Computed values

Q: What does r2SCAN+rVV10 give for a C atom (bonded to 3 H and N; one of 8 alike) of intact adsorbed Sn(NMe2)4 on adsorbate-free Cu (111) facet (0.67 nm⁻² coverage) (remark: partly dissociated, with a bond stretched by over 18%; at best metastable, as a reacted form is lower)?
A: The minimum C–H bond length is 1.09 Å, the largest bond length d(C–H) is 1.10 Å, the carbon–nitrogen bond length is 1.45 Å and the z coordinate relative to the highest non-hydrogen atom of the slab without adsorbate is 5.0 Å.

Task: estimate the binary-encounter-Bethe (BEB) theory on G0W0 levels//ωB97X-D3(BJ) result for gaseous SnCl3(NMe2) (name: trichloro(dimethylamido)tin) (remark: this method missed its lab check).
Answer: maximum total ionisation cross section by electron impact 21.7 Å²

Q: What does PBE0-D3(BJ)//ωB97X-D3(BJ) give for the gas-phase dissociative electron attachment e⁻ + La(NEtMe)2(OH) → La(NEtMe)2⁻ + OH (remark: not checked against measurements)?
A: The thermochemical onset at 0 K is 4.54 eV.

Task: estimate the RPBE on rescaled rev-vdW-DF2 geometries result for subsurface interstitial N under the Mo(100) surface (the most weakly bound atom of an adsorbed layer of 10.1 N atoms/nm² (8 per cell), with the others left on the surface, most stable site up to 2.15 Å deep) (remark: the same calculation in rev-vdW-DF2 missed its lab check on pure metals).
Answer: energy difference ΔE with respect to N at the surface adsorption site 1.26 eV

Q: What does RPBE on r2SCAN geometries give for the La_Al defect in Ni₂Al₃ in P3̄m1 (lowest-energy inequivalent site) (remark: not checked against measurements)?
A: The solution energy of La relative to bulk La and bulk Al is 2.36 eV.

Task: estimate the HSE06 result for N on O's site next to N on O's site in HfZrO4 in Pc (polar orthorhombic phase, Hf and Zr in alternate (001) planes, charge +3, spin 1/2, on the O site with 2 Hf and 1 Zr at a mean 2.11 Å and the O site with 2 Hf and 2 Zr at a mean 2.19 Å, about C1 symmetry, nucleus: O with 2 Zr at 2.14 to 2.31 Å and 2 Hf at 2.19 Å, 4.39 Å from the atom with the most spin).
Answer: a_iso(¹⁷O) -2.86 MHz, anisotropic ¹⁷O hyperfine coupling constant b (A∥ = a + 2b) -1.20 MHz, quadrupolar coupling constant χ of oxygen-17 -0.67 MHz, asymmetry parameter of the electric-field-gradient (EFG) tensor 0.28, Voronoi atomic spin population ρ 0.007 electrons and PAW-sphere p spin population of the atom 0.005 electrons

Task: estimate the RPBE ΔSCF on r2SCAN+rVV10 geometries result for an F atom (bonded to B) of intact adsorbed BF3 on bare, distorted (100) surface of cubic TaN (0.65 nm⁻² coverage) (remark: its lab check passed, but had no case like this; the thin slab distorts; the surface is metastable, as it has a lower form; the slab is probably too thin, so it may be 0.4 eV off).
Answer: F 1s core-level binding energy (CLBE, Fermi-level reference, aligned to one measured peak) 687.10 eV

Task: estimate the PBEsol result for Cu self-diffusion along the coincidence interface of Cu(111) with Ti-terminated TiN(111) (matched at 4:3 surface cells, rotated by 30°, TiN strained by -2.4% and -2.4%) (remark: the same calculation in r2SCAN missed its lab check; an idealized interface).
Answer: V_Cu migration barrier along [1̄01] 0.38 eV, V_Cu migration barrier along [12̄1] 0.38 eV, self-interstitial migration barrier along [1̄01] (Cu) 0.04 eV and self-interstitial migration barrier along [12̄1] (Cu) 0.04 eV

Q: What does r²SCAN give for a Zn atom (bonded to 4 O; 3.94 Å from the defect) at an O vacancy (charge 0; the missing O was bonded to 1 Ga and 2 Zn; nearest metals Zn at 1.3 Å, Ga at 1.6 Å, Ga at 2.8 Å, Zn at 2.9 Å and Zn at 3.4 Å) in amorphous In-Ga-Zn oxide (In:Ga:Zn = 1:3:6) (remark: not checked against measurements; a learned potential made the glass; with the core hole its sign may differ)?
A: The initial-state ΔBE(Zn 1s) vs. the Zn mean in the defect-free film is 0.29 eV and the initial-state Zn 1s core-level binding energy shift relative to the same atom in the defect-free structure is 0.06 eV.

Q: What does r2SCAN+rVV10 give for the reaction O-Ti(C5Me5)(OMe)2* + O3 → O-Ti(OMe)2(C5Me5O3)* (oxidant's insertion; following O-H* + Ti(C5Me5)(OMe)3 → O-Ti(C5Me5)(OMe)2* + MeOH; the grafted Ti is bonded to one O of the surface) on low-cristobalite SiO₂(101) with 4.9 single silanol groups per square nanometre (1.63 nm² supercell)?
A: The smaller of the two new carbon–oxygen bond lengths in the product structure is 1.46 Å and the interatomic distance of the longer of the two new C-O bonds after the reaction is 1.46 Å.

Q: What does rev-vdW-DF2 give for the reaction Zr(C2H5)Br3* → ZrBr3* + C2H5* on Al-terminated D023-ZrAl3(110)?
A: The breaking Zr-C bond distance at the TS is 4.01 Å, the abs(ν_imag) at the TS, rigid slab is 75 cm-1, the net atomic Bader charges summed over the adsorbate in the transition state is -1.38 e and the zero-point energy contribution to the forward activation barrier is -0.05 eV.

Task: estimate the transition-state theory on r2SCAN+rVV10 result for the reaction O-H* + Ti(OiPr)4 → O-Ti(OiPr)3* + iPrOH (first ligand exchange) on chlorinated α-Al₂O₃(0001) with surface densities of 5.1 nm⁻² terminal Cl and 5.1 nm⁻² bridging OH (1.37 nm² supercell) (remark: this method missed its lab check on barriers; a higher saddle may lie on the way; a lower path may exist; the saddle covers only a later part of the step).
Answer: log10(k/s⁻¹) from an intermediate at 100 °C -30.9, log10(k/s⁻¹) from an intermediate at 200 °C -21.5, log10(k/s⁻¹) from an intermediate at 300 °C -15.4 and log10(k/s⁻¹) from an intermediate at 400 °C -11.1

Q: What does HISS give for a near-interface Si dangling bond backed by three C, SiO₂ on 4H-SiC(112̄0) (0.8 Å into the 4H-SiC from interface 1, total charge 0, reaction: Si-H + H2O → Si-OH + H2) (remark: one path at one site in one model; more than one step, with one saddle converged; not checked against measurements)?
A: The relative energy of the transition structure (zero: neutral passivated defect alone + gaseous H₂O) is 1.64 eV.

Q: What does LAK on r2SCAN geometries give for an H atom (neighbours Zn at 1.74 Å (which has 4 O), In at 2.00 Å (4 O); nearest O at 2.80 and 2.85 Å) at an O vacancy holding one H (charge +1; as H on metal; the missing O was bonded to 2 In and 1 Zn; nearest metals Zn at 1.9 Å, In at 2.2 Å, In at 2.5 Å, Zn at 3.2 Å and In at 3.2 Å) in amorphous In-Zn-O with In:Zn = 5:1 (remark: such values missed their lab check, which had only other elements; a learned potential made the glass)?
A: The ²H quadrupolar coupling constant (C_Q) is 0.041 MHz and the EFG tensor asymmetry is 0.57.

Q: What does RPBE on r2SCAN geometries give for manganese diffusing by the vacancy mechanism in ZrSi₂ in Cmcm (substitutional on the Zr site, bound to V_Zr, lattice parameters c < a < b)?
A: The local magnetic moment on Mn in the transition state is 2.39 μ_B.

Q: What does DD-PBE0 give for a-In-Ga-Sn-O (In:Ga:Sn = 4:1:1) containing an H_i defect (remark: a learned potential made the glass; not checked against measurements; some of its traps are shallow in r2SCAN, and may ionise in a larger cell)?
A: The SD over samples of the (+1/-1) charge-transition level between the most stable sites of each charge is 0.24 eV.

Task: estimate the PBEsol on r2SCAN geometries result for Ga migration by the interstitial mechanism in Ti3SiC2 in P63/mmc (remark: not checked against measurements).
Answer: migration energy in the (001) plane 0.22 eV, upper bound on the 3D migration barrier 8.74 eV and highest saddle-point energy along the Ga diffusion path relative to bulk Ga 1.32 eV

Q: What does HSE06 give for N-for-O substitution near the SiO₂/Si₃N₄ interface (z = 0.3 Å into a-SiO₂ (z = 0 at interface 2), bonding neighbors: 2 Si) (remark: one site in one model; this method missed its lab check)?
A: The isotropic 14N hyperfine parameter at the most spin-polarized atom in charge state 0 is 21.0 MHz.

Q: What does PBE0-D3(BJ) on r2SCAN+rVV10 geometries give for the reaction Si-O + H2S → Si-SH + H-O of one molecule with one Si-O bond in organosilicate glass (SiCOH) with 25% of its bridges as Si-CH₂-Si (Si₃₂C₁₆O₄₈H₃₂ model) (attack on Si bonded to 3 O and 1 C, cleaving one typical 1.62 Å bond to O that bridges 2 Si at 133°) (remark: not checked against measurements; the glass is a bond-switching model)?
A: The pre-reactive complex energy relative to the separated reactants (free molecule and empty glass) is -0.62 eV.

Q: What does HSE06 on r2SCAN geometries give for an O atom (of a hydroxyl; neighbours Ga at 1.92 Å (which has 4 O), Zn at 2.11 Å (5 O), Zn at 2.19 Å (4 O); H at 0.987 Å; 0.99 Å from the defect) at interstitial H (charge -1; as a hydroxyl; nearest metals Ga at 2.5 Å, Zn at 2.6 Å, Zn at 2.6 Å, Zn at 2.9 Å and Ga at 2.9 Å) in amorphous In-Ga-Zn oxide (In:Ga:Zn = 1:1:4) (remark: such values missed their lab check; a learned potential made the glass; it may ionize in a larger cell; metals trap two of the electrons, and in HSE06 such forms are almost never as stable as charge +1)?
A: The ¹⁷O quadrupole coupling C_Q (eQV_zz/h) is -5.18 MHz and the EFG tensor asymmetry is 0.76.

Q: What does r²SCAN give for an O atom (bonded to 3 Ga; 3.32 Å from the defect) at an O vacancy (charge 0; the missing O was bonded to 3 Ga; nearest metals Ga at 1.3 Å, Ga at 1.4 Å, Ga at 3.0 Å, Ga at 3.2 Å and Ga at 3.5 Å) in amorphous Ga-Zn-O with Ga:Zn = 5:1 (remark: not checked against measurements; a learned potential made the glass; includes a lasting rearrangement of the glass; with the core hole its sign may differ)?
A: The initial-state ΔBE(O 1s) vs. the O mean in the defect-free film is 0.45 eV and the initial-state O 1s core-level binding energy shift relative to the same atom in the defect-free structure is 0.09 eV.

Task: estimate the RPBE on r2SCAN geometries result for Zr impurity in Al₃Sc in Pm3̄m (Δμ_i ≤ 0 and vacancy E_f ≥ 0 as the only bounds on the rich limits, no limits from other compounds) (remark: the same calculation in r2SCAN missed its lab check; this route is in doubt).
Answer: Al-rich equilibrium activation enthalpy of diffusion via V_Al, with its most stable site as the zero of energy 5.16 eV and activation energy for Al-vacancy-mediated diffusion at equilibrium under Sc-rich conditions, referenced to the most stable site 2.25 eV

Q: What does HISS give for Si on As's site with added H near the interface of Al2O3 on As-terminated In0.5Ga0.5As(001) (3.8 Å deep in In₀.₅Ga₀.₅As, interface 1, top As-terminated In₀.₅Ga₀.₅As(001)/Al₂O₃ interface) (remark: one site in one model; the passivant doesn't stay bonded at the defect; its depth differs with its charge; not checked against measurements)?
A: The H binding energy at fixed charge state q = -1 (free-atom reference, positive = bound) is 1.06 eV.

Q: What does ωB97M-V/SMD//B3LYP-D4 with no outer waters and a literature proton hydration energy give for the formation of [Zr(C₂H₄NO₂)(OH)₂(H₂O)₃]⁺(aq) from [Zr(C₂H₅NO₂)(OH)₂(H₂O)₄]²⁺(aq) with release of H⁺ and H₂O into solution (ligand, in any protonation state: glycinate) (remark: this method missed its lab check; the method's mean absolute error on like measurements is 4.1 log units)?
A: The pKa (25 °C) is -2.0 and the standard molar Gibbs energy of reaction at 25 °C is -11.3 kJ/mol.

Task: estimate the r2SCAN+rVV10//rev-vdW-DF2 result for the nickel film growth reaction Ni(CH₂CHCH₂)₂(g) + 12 N₂O(g) → Ni(s) + 6 CO₂(g) + 5 H₂(g) + 12 N₂(g) (remark: this method missed its lab check, putting depositions too far uphill).
Answer: reaction energy without zero-point or thermal corrections -28.89 eV, Gibbs free energy of reaction at 200 °C and 1 bar partial pressure of each gas -36.66 eV, Gibbs free energy of reaction at 300 °C and 1 bar partial pressure of each gas -38.00 eV and Gibbs free energy of reaction at 400 °C and 1 bar partial pressure of each gas -39.37 eV

Task: estimate the DD-r2SCAN result for N on O's site in rutile GeO2 in P42/mnm (net spin 1 μB at charge +4 and 0 μB at charge +3, in a metastable form at charge +3) (remark: it has rearranged away from the named sites; the same atoms are lower as another defect; one charge is never the lowest (negative U); such values missed their lab check).
Answer: vertical emission energy for radiative capture of an electron by the defect in charge state +4 1.76 eV and vertical optical ionization energy, hole to the valence band, initial charge state +4 3.24 eV

Q: What does r2SCAN on HSE06 geometries give for the Oᵢ–Hf_In pair in bixbyite In₂O₃ (charge 0, spin 1/2, on the In site with 6 O at a mean 2.19 Å, about C1 symmetry, nucleus: In with 6 O at 2.12 to 2.27 Å, 2.58 Å from the atom with the most spin) (remark: this charge is never the stable one; the sign means little, as η is near 1)?
A: The indium-115 quadrupole coupling constant eQV_zz/h is -151 MHz.

Task: estimate the r²SCAN result for an In atom (bonded to 6 O at 2.09 to 2.27 Å) in amorphous In-Ga-O with In:Ga = 2:1 (pristine, quenched model 5) (remark: such values missed their lab check, which had only other elements; a learned potential made the glass).
Answer: QCC C_Q for In-115 -83 MHz and EFG tensor asymmetry 0.77

Q: What does HSE06 on r2SCAN geometries give for a Zn atom (bonded to 4 O; to 5 O without the defect; 2.65 Å from the defect) at interstitial H (charge -1; as a hydroxyl; nearest metals Zn at 2.4 Å, Zn at 2.6 Å, Zn at 2.6 Å, Zn at 2.6 Å and Zn at 2.7 Å) in amorphous Ga-Zn oxide (Ga:Zn = 1:2) (remark: such values missed their lab check; a learned potential made the glass; metals trap two of the electrons, and in HSE06 such forms are almost never as stable as charge +1; includes a lasting rearrangement of the glass)?
A: The ⁶⁷Zn quadrupole coupling C_Q (eQV_zz/h) is 24.8 MHz.

Task: estimate the DD-r2SCAN result for the Zn_Ga–Hf_Ga pair in beta-Ga₂O₃ in C2/m (most favourable atomic arrangement for each defect charge) (remark: not checked against measurements).
Answer: Ω_rel at q = 0 11.6 Å3, strain derivative of the formation energy in charge state 0 under tensile biaxial strain in the (001) plane -193 meV/% and formation energy change per unit tensile strain under [100] uniaxial stress, defect charge 0 -44 meV/%

Task: estimate the transition-state theory on HSE06-D3(BJ)//r2SCAN+rVV10 with a ωB97M-V cluster correction result for the etch step (*N)SiF3 + H2O(g) → *NH + SiF3(OH)(g) (H2O breaking the last Si-N back bond; once the site has reacted with 2 HF) on β-Si3N4(0001) with 6.0 F and 6.0 NH per nm² (1.50 nm² cell) (remark: r2SCAN+rVV10 missed its lab check on barriers).
Answer: log base 10 of the number of barrier crossings per second per open site from the gas at 25 °C and 1 Torr -17.2, log base 10 of the number of barrier crossings per second per open site from the gas at 250 °C and 1 Torr -9.1, log base 10 of the number of barrier crossings per second per open site from the gas at 600 °C and 1 Torr -4.7, common logarithm of the rate coefficient in s⁻¹ for crossing the barrier from the adsorbed state at 25 °C -14.2, common logarithm of the rate coefficient in s⁻¹ for crossing the barrier from the adsorbed state at 250 °C -3.5 and common logarithm of the rate coefficient in s⁻¹ for crossing the barrier from the adsorbed state at 600 °C 2.2

Task: estimate the optB88-vdW//rev-vdW-DF2 result for the deposition of TiSi₂(s) from TiI₄(g) and 4 SiH₃CH₃(g), releasing 2 SiI₂(g), 4 H₂(g) and 4 CH₄(g) (remark: this method missed its lab check, putting depositions too far uphill).
Answer: reaction energy without zero-point or thermal corrections 1.84 eV, Gibbs free energy of reaction at 200 °C and 1 bar partial pressure of each gas -0.87 eV, Gibbs free energy of reaction at 300 °C and 1 bar partial pressure of each gas -1.42 eV and Gibbs free energy of reaction at 400 °C and 1 bar partial pressure of each gas -1.97 eV